According to r2SCAN with semicore states, an O atom (bonded to 2 In and 1 Ga at 1.85 to 2.12 Å) in amorphous InGaZnO4 with a low mass density of 4.75 g cm⁻³ (defect-free, quenched sample 8) (remark: such values missed their lab check; a learned potential made the glass) has a nuclear quadrupole coupling constant C_Q of ¹⁷O of 5.12 MHz.